Simulation summary

## Hg1 Mg2 S1 Se1 Te1 (Cm)
r²SCAN+D3(BJ) results
electron effective mass: 0.13 electron masses

## MnPt3 (P63/mmc)
HSEsol results
calculated band gap: 0.00 eV

## La4SnPTe2 (P2/m), neutral Sn-on-La antisite (next to 1 P, 2 Sn and 3 Te), 32-atom cell, from the pure elements
SOGGA results
remark: doubtful: it includes the strain energy of another functional's geometry
formation energy: 2.52 eV

## K1 Li1 Sb1 Tl1 (R3m)
DFT-LDA results
remark: doubtful: it includes the strain energy of another functional's geometry
formation energy: -0.38 eV per atom

## Ba2 O18 Ru7 (P-1)
EV93 results
remark: doubtful
density of states within about 0.4 eV of the Fermi level: 0.554 states/eV per atom
spin polarisation near the Fermi level: -7.91 %
largest spin moment on one atom: 1.257 μB

## Ag3 Si1 Te4 (I-42m), Se substitutional on Te, 1/16 substitution
hybrid DFT (HSE06) results
remark: doubtful: it includes the strain energy of another functional's geometry
substitution energy: -0.26 eV

## Ba1 P2 Pt2 (I4/mmm), neutral missing Ba atom, 25-atom supercell, referenced to the pure elements
r²SCAN-L results
remark: doubtful: it includes the strain energy of another functional's geometry
formation energy: 3.79 eV

## S1 Sb1 Sc2 (R-3m)
hybrid DFT (HSE06) results
density of states within about 0.2 eV of the Fermi level: 0.372 states/eV per atom
mean Fermi velocity: 5.804 10⁵ m/s

## Au1 Ba1 Mg2 (R3m)
DFT (r2SCAN) results
lattice constant a: 4.807 Å
lattice constant c: 18.22 Å

## (1 0 1) Li1 S2 Y1 surface (I4_1/amd), 9.7-Å-thick slab
r²SCAN+rVV10 results
surface energy: 0.69 J/m²

## (1 1 0) Pt1 Y5 Zn4 surface (P4/mmm), 7.5-Å-thick slab
DFT (PBEsol) results
surface energy: 1.20 J/m²

## Al1 Ba1 Pd1 Sr1 (R3m)
DFT (r2SCAN) results
formation energy: -0.48 eV per atom

## Ti3Mo3Al2 (R32)
hybrid DFT (HSE06) results
density of states within about 0.4 eV of the Fermi level: 0.673 states/eV per atom

## Ag1 Ni1 Ru2 (Cmmm)
HSEsol results
density of states within about 0.4 eV of the Fermi level: 0.810 states/eV per atom

## Ta4CrMo5C4N6 (Cm), middle pair
hybrid DFT (HSE06) results
remark: doubtful: it includes the strain energy of another functional's geometry
interaction energy of the pair (negative for attraction): -1.838 eV

## ordered AlSb0.75P0.25 (P-43m), neutral P-on-Al antisite, supercell size: 32 atoms
r²SCAN50 results
calculated widest gap near the Fermi level: 2.540 eV
calculated gap between filled and empty levels: 2.540 eV